diamond-cubic Ge, boron substitutional neighboring a tin substitutional (BGe–SnGe), at the measured lattice, charge -1, atom: Sn with 1 B at 2.30 Å and 3 Ge at 2.61 Å, part of the defect by r2SCAN ΔSCF (remark: such values missed their lab check, which had only other elements; one k-point can split like atoms by about 0.3 eV) -> Sn 3d BE shift referenced to the tin-on-germanium defect with charge 0 -0.28 eV, initial-state Sn 3d binding-energy shift with respect to the Sn_Ge defect with charge 0 -0.31 eV, final-state contribution to the Sn 3d core-level shift relative to Sn on the Ge site in charge state 0 0.03 eV